DFT results

optB86b-vdW on r²SCAN geometries predicts that beryllium impurity atoms dissolved in TiSi (space group #62) (rich limits set by the pure elements or spontaneous vacancies, ignoring other compounds) (remark: not checked against measurements) has a Q$_{int}$ (equilibrium, Ti-rich, from the most stable site) of 4.77 eV and a Q$_{int}$ (equilibrium, Si-rich, from the most stable site) of 3.22 eV.
optB86b-vdW on r²SCAN geometries gives dissolved Be in MoC (space group P-6m2) (rich limits set by the pure elements or spontaneous vacancies, ignoring other compounds) (remark: not checked against measurements) a Q$_{int}$ (equilibrium, Mo-rich, from the most stable site) of 4.39 eV and a Q$_{int}$ (equilibrium, C-rich, from the most stable site) of 4.39 eV.